freestanding ZrO2 membrane with (001) faces and 6 cation layers, derived from the polar oIII polymorph (Pca2_1), P along [001], 1×2 supercell, 2 each of OH⁻ on the (+) polar surface and H⁺ on the (−) polar surface, Zr-site doping with 2 La plus 1 O vacancy per 53 Å² supercell, La in cation layer 1 counted from the (+) surface by r2SCAN+rVV10 (remark: not checked against measurements) -> average change in bond vectors upon doping, cation layer 1 counted from the polarization-positive face 0.88 Å, average change in bond vectors upon doping, cation layer 2 counted from the polarization-positive face 0.25 Å, average change in bond vectors upon doping, cation layer 3 counted from the polarization-positive face 0.08 Å, average change in bond vectors upon doping, cation layer 4 counted from the polarization-positive face 0.03 Å, average change in bond vectors upon doping, cation layer 5 counted from the polarization-positive face 0.02 Å, average change in bond vectors upon doping, cation layer 6 counted from the polarization-positive face 0.01 Å
2H-aluminum nitride, P dopant on an Al site, total magnetization (μB): 0 for q = +2, 1 for q = +1 by DFT-r2SCAN (remark: one charge is never the lowest (negative U); from an extrapolated curve; such barriers missed their lab check, and real ones can be far lower) -> height of the crossing point above the initial-state minimum in the configuration coordinate diagram, electron capture at q = +2 0.09 eV, Marcus-theory energy barrier to electron capture, initial charge +2 0.11 eV, Marcus hole-capture barrier, q = +1 0.76 eV
amorphous mixed oxide of indium, gallium and zinc in the atomic proportions 3:2:1, Ga atom (neighbours O at 1.81, 1.82, 1.85 and 1.88 Å; nearest metal Ga at 2.93 Å), melt-quench model no. 4, without defects by LAK ΔSCF on r2SCAN geometries (remark: not checked against measurements; a learned potential made the glass) -> Ga 2p core-level binding energy shift relative to the Ga average in the defect-free film -0.03 eV
substitutional Be on the Ta site in amorphous Ta50Si20N30, site-averaged by DFT-r2SCAN (remark: not checked against measurements; a learned potential made the glass; some hops end in hardly any well; sites were chosen for an easy hop of the host's atom) -> migration energy for exchange with a neighbouring Ta vacancy 0.77 eV
gaseous IrFCl, name: chlorofluoroiridium by G0W0@ωB97X-D3(BJ)//ωB97X-D3(BJ) (remark: not checked against measurements) -> IE of occupied level 1, numbered from the top with degenerate levels merged 10.0 eV, IE of occupied level 2, numbered from the top with degenerate levels merged 11.1 eV, IE of occupied level 3, numbered from the top with degenerate levels merged 11.2 eV, IE of occupied level 4, numbered from the top with degenerate levels merged 11.3 eV, IE of occupied level 5, numbered from the top with degenerate levels merged 12.5 eV, IE of occupied level 6, numbered from the top with degenerate levels merged 12.7 eV
amorphous mixed oxide of indium, gallium and zinc in the atomic proportions 3:1:1, In atom (bonded to 6 O; 2.32 Å from the defect) at an O vacancy holding one H (charge +1; as H on metal; the missing O was bonded to 3 In; nearest metals In at 2.0 Å, In at 2.1 Å, In at 2.3 Å, Zn at 2.8 Å and Ga at 3.3 Å) by HSE06 on r2SCAN geometries (remark: such values missed their lab check, which had only other elements; a learned potential made the glass; includes a lasting rearrangement of the glass) -> ¹¹⁵In quadrupolar coupling constant C_Q -216 MHz
Ni at the Σ13 (31-40) symmetric tilt grain boundary about [0001] in hcp Ru, solute coverage of one atom per 0.83 nm² by DFT-r2SCAN (remark: only its sign was checked against measurements; the host has moments that may be an artifact) -> ΔW_sep per solute atom (Rice-Wang), as-cleaved solute site, negative for embrittlement -0.08 eV, change in the Griffith work of interfacial separation due to the solute (solute left at the site where cleavage finds it) -0.02 J m-2
wurtzite ZnO doped with 8.33% Cd on the cation sites, (0001) film, +2% epitaxial strain, one Zn44Cd4O48 SQS supercell by DFT-PBEsol (remark: not checked against measurements; the gap is narrow, which makes responses unsure) -> kt^2 12.4 %
amorphous mixed oxide of indium, gallium and zinc in the atomic proportions 4:1:1, In atom (bonded to 5 O and 1 H; to 5 O without the defect; 1.95 Å from the defect) at an O vacancy with one H 2.6 Å away (charge -1; as H on metal; the missing O was bonded to 3 In and 1 Zn; the metals nearest to the vacant site are Ga at 1.7 Å, In at 1.7 Å, In at 2.5 Å, In at 2.9 Å and Zn at 3.2 Å) by HSE06 on r2SCAN geometries (remark: such values missed their lab check, which had only other elements; a learned potential made the glass; metals trap two of the electrons, and in HSE06 such forms are almost never as stable as charge +1) -> ¹¹⁵In quadrupolar coupling constant C_Q 202 MHz
amorphous In-Ga oxide (In:Ga = 1:2), H atom (neighbours In at 1.87 Å (which has 5 O), In at 1.96 Å (6 O); nearest O at 2.39 and 2.44 Å) at an O vacancy with one H 2.5 Å away (charge 0; as H on metal; the missing O was bonded to 1 In and 3 Ga; the metals nearest to the vacant site are Ga at 1.8 Å, Ga at 2.0 Å, Ga at 2.3 Å, In at 2.6 Å and Ga at 3.2 Å) by LAK on r2SCAN geometries (remark: not checked against measurements; a learned potential made the glass; this form is never the stable one in HSE06) -> ¹H Fermi contact hyperfine coupling 46.6 MHz, ¹H HFCC (smallest-magnitude principal component) 44.0 MHz, intermediate-magnitude principal value of the ¹H hyperfine tensor 44.6 MHz, principal ¹H hyperfine coupling constant of greatest magnitude 51.3 MHz
beta-silicon nitride, Rh dopant on a Si site, charge state +1, free-carrier scattering neglected, defect concentration 1 × 10²⁰ cm⁻³ by PBEsol (partly with r2SCAN force constants) + T-matrix and Boltzmann transport (remark: the same calculation in r2SCAN missed its lab check on dopants that give free carriers; the defect's scattering is probably a little low; this method makes the pure crystal's conductivity far too high) -> mode-averaged phonon-defect scattering rate at ν = 2 THz 7.3 ns⁻¹, mode-averaged phonon-defect scattering rate at ν = 3 THz 220 ns⁻¹, mode-averaged phonon-defect scattering rate at ν = 4 THz 370 ns⁻¹, mode-averaged phonon-defect scattering rate at ν = 6 THz 160 ns⁻¹, mode-averaged phonon-defect scattering rate at ν = 8 THz 150 ns⁻¹, mode-averaged phonon-defect scattering rate at ν = 12 THz 140 ns⁻¹
Pt(MeCp)Me3 adsorbed on hydroxylated monoclinic HfO2(001), with 7.6 bridging OH per nm², coverage 0.95 × 10¹⁴ cm⁻², molecular state by rev-vdW-DF2//r2SCAN+rVV10 (remark: not checked against measurements) -> Ead (negative values indicate attraction to the surface) -0.66 eV